| formula | space group | method | a [Å] | b [Å] | c lattice constant [Å] | volumetric mass density [g/cc] | mean nearest-neighbour distance [Å] |
|---|---|---|---|---|---|---|---|
| orthorhombic ZrW3Si4 | Pmm2 | DFT-PBEsol | 3.099 | 7.632 | 5.186 | 10.22 | 2.544 |